First-principles data

Task: estimate the Boltzmann transport at a constant relaxation time (r2SCAN's bands fitted to HSE06's, with spin-orbit coupling) result for SnPd3O8 (P2_1/c) (temperature: 900, bands: hse06, doping: 19).
Answer: Seebeck coefficient at 900 K and an electron concentration of 10¹⁹ cm⁻³ in the constant relaxation time approximation -600 uV/K, electron inertial (conductivity) effective mass at 900 K for n = 10¹⁹ cm⁻³ 1.61 m0, Fermi surface complexity factor at an electron concentration of 10¹⁹ cm⁻³ and 900 K 3.3, n-type PF_max (900 K, τ = 10 fs) 72.7 μW/(cm K²), best-axis power factor S²σ at optimal electron doping at 900 K for a relaxation time of 10 fs 117.6 μW/(cm K²) and n-type power factor anisotropy at 900 K (best-axis peak over worst-axis value at the same doping) 7.5

Task: estimate the Boltzmann equation in PET-OMat, on a structure that the potential relaxed and DFT didn't result for zinc chromite (ZnCr2O4) (Fd-3m) (temperature: 300).
Answer: off-diagonal share of the lattice thermal conductivity at room temperature in an MLIP-based BTE calculation 1.68 %, MLIP-BTE ratio of four-phonon to total scattering for heat-conducting modes at room temperature 5.0 %, thermal-conductivity-weighted median phonon mean free path at room temperature from the BTE with a machine-learning interatomic potential 165.7 nm, BTE-calculated a-axis lattice thermal conductivity κL at room temperature using a machine learning potential (MLP) 36.64 W/m-K, b-axis lattice thermal conductivity at room temperature (machine-learned interatomic potential, phonon BTE) 36.64 W/m-K and MLIP-based BTE lattice thermal conductivity along c at room temperature 36.64 W/m-K

Q: What does Boltzmann equation in PET-MAD, on a structure that the potential relaxed and DFT didn't give for yttrium sesquioxide (Y2O3) (Ia-3) (temperature: 300)?
A: The MLIP-BTE ratio of four-phonon to total scattering for heat-conducting modes at room temperature is 2.1 %, the thermal-conductivity-weighted median phonon mean free path at room temperature from the BTE with a machine-learning interatomic potential is 119.2 nm, the BTE-calculated a-axis lattice thermal conductivity κL at room temperature using a machine learning potential (MLP) is 12.32 W/m-K, the b-axis lattice thermal conductivity at room temperature (machine-learned interatomic potential, phonon BTE) is 12.32 W/m-K and the MLIP-based BTE lattice thermal conductivity along c at room temperature is 12.32 W/m-K.
Experiment gives it a thermal conductivity of 13.4 W/(m K) (single crystal, 298 K) and a thermal conductivity of 13.6 W/(m K) (single crystal).

Task: estimate the HSE06 hybrid DFT result for ordered Sn0.5Ge0.5S (P2_1/c).
Answer: calculated energy band gap 1.51 eV

Task: estimate the r2SCAN meta-GGA result for Ni4MgDyH6 (F-43m).
Answer: formation enthalpy -0.28 eV atom⁻¹

Q: What does PBEsol, with the gap widened to HSE06's give for ordered Cd0.25Zn0.75Te (I-42m) (carriers: electrons)?
A: The high-frequency dielectric constant with the band gap corrected to the HSE06 value is 7.5 and the static relative permittivity εr with the bandgap opened to match HSE06 is 10.3.

Q: What does r2SCAN meta-GGA give for AgY2Si3 (P-6m2)?
A: The formation enthalpy is -0.60 eV atom⁻¹.

Task: estimate the HSE06, on the structure from r2SCAN, of the electrons alone, at long wavelengths result for InBiTl2S4 (R-3m).
Answer: HSE06 refractive index 3.172 and optical birefringence from the HSE06 hybrid functional 0.128

Task: estimate the phonons at Γ and the response to a field (r2SCAN) result for PtN2 (Pa-3) (temperature: 600, bands: hse06, carriers: electrons, doping: 21).
Answer: static dielectric constant εs (AMSET input) 19.2 and effective energy of the polar optical phonons 54 meV

Q: What does r2SCAN+rVV10 give for Au2TeI6 (C2/c)?
A: The formation enthalpy is -0.04 eV atom⁻¹.

Q: What does r2SCAN meta-GGA give for Cs5GeSb2As (Pnma) (temperature: 300)?
A: The LTC in the direction of easiest heat flow at room temperature from the phonon Boltzmann equation at the r2SCAN level is 0.26 W/m-K, the mean κ_lat at room temperature with no phonon–isotope scattering (r2SCAN phonon BTE) is 0.19 W/m-K, the 4ph scattering rate Γ_4ph normalised by the total rate for heat-carrying modes at room temperature (BTE with r2SCAN force constants) is 17.1 %, the thermal-conductivity-weighted median phonon mean free path at room temperature from r2SCAN BTE calculations is 3.0 nm, the lattice thermal conductivity along the a axis at room temperature from the Boltzmann transport equation with r2SCAN is 0.17 W/m-K and the BTE-calculated b-direction phonon thermal conductivity κph at room temperature in r2SCAN is 0.26 W/m-K.

Q: What does r2SCAN meta-GGA give for ScHfOs2 (Fm-3m)?
A: The cell volume per atom is 16.7 Å^3/atom.

Q: What does DFT (PBEsol) give for PtNi2 (Immm)?
A: The intrinsic (phonon-limited) resistivity along the easy transport direction at room temperature is 3.16 μΩ cm, the average phonon-limited current spin polarization is 70 %, the magnitude of the mean phonon-limited current spin polarization is 70 % and the maximum current spin polarization in any direction (electron–phonon scattering only) is 74 %.

Task: estimate the r2SCAN+rVV10 result for Al2InSb3 (Cmc2_1).
Answer: cell volume per atom 30.8 Å^3/atom

Task: estimate the r2SCAN meta-GGA result for Zr3Si2 (P4/mbm).
Answer: cell volume per atom 18.7 Å^3/atom

Q: What does r2SCAN meta-GGA give for Ni2Ag3NaO6 (R-3c)?
A: The ρ is 6.74 g/cm³, the E_hull (compound itself excluded from the hull) is 10 meV/atom and the crystal binding energy relative to isolated atoms is 3.81 eV atom⁻¹.